* Br₂K₂OTl₂ [I4/mmm]: rev-vdW-DF2 formation energy per atom -1.15 eV per atom
* MgN₂Zn₂ [Pmma]: DFT-r2SCAN formation energy per atom -0.30 eV per atom
* Al₂BaSe₄ [Cccm]: DFT-r2SCAN formation energy per atom -1.53 eV per atom
* orthorhombic Bi₂O₅Si [Cmc2₁]: DFT-r2SCAN formation energy per atom -1.99 eV per atom
* Nb₄STaTe₃ [Cm]: r2SCAN+rVV10 formation energy per atom -0.54 eV per atom
* BiMgPt [F4̄3m]: DFT-PBE formation energy per atom -0.55 eV per atom
* Au₂Ga₂InSn [P4̄m2]: r2SCAN+rVV10 formation energy per atom -0.18 eV per atom
* Rh4Pt2P [P4/mmm]: DFT-r2SCAN formation energy per atom -0.29 eV per atom
* Ba₂InRh₃ [Cm]: DFT-r2SCAN formation energy per atom -0.32 eV per atom
* AlEuHSi [P3m1]: DFT-r2SCAN formation energy per atom -0.57 eV per atom
* BBeIr₆Sn₅ [P6̄2m]: DFT-r2SCAN formation energy per atom -0.35 eV per atom
* BaIrSi₃ [I4mm]: DFT-PBE formation energy per atom -0.54 eV per atom
* GeLaMgSb [P4/nmm]: r2SCAN+rVV10 formation energy per atom -0.79 eV per atom
* cryolite-type F₆K₃Y [P2₁/c]: DFT-r2SCAN formation energy per atom -3.58 eV per atom
* Cl₂MgO₂Sr₂ [I4/mmm]: DFT-r2SCAN formation energy per atom -2.92 eV per atom
* Ti2Sn [P63/mmc]: DFT-r2SCAN formation energy per atom -0.37 eV per atom
* KLaPt4 [F-43m]: r2SCAN+rVV10 formation energy per atom -0.80 eV per atom
* BaKPtSr [P3m1]: r2SCAN+rVV10 formation energy per atom -0.47 eV per atom
* BaNi₅Pr₄ [Cmcm]: DFT-PBEsol formation energy per atom -0.21 eV per atom
* layered LiO₂Rh: r2SCAN+rVV10 formation energy per atom -1.46 eV per atom
* BaO₅Ra₂Zr [P4/mmm]: DFT-r2SCAN formation energy per atom -3.14 eV per atom
* Tl2Ba2S3 [I213]: DFT-r2SCAN formation energy per atom -1.52 eV per atom
* Al₂NaRbSiSn [P4/nmm]: DFT-r2SCAN formation energy per atom -0.14 eV per atom
* SbVZr [P4/nmm]: r2SCAN+rVV10 formation energy per atom -0.55 eV per atom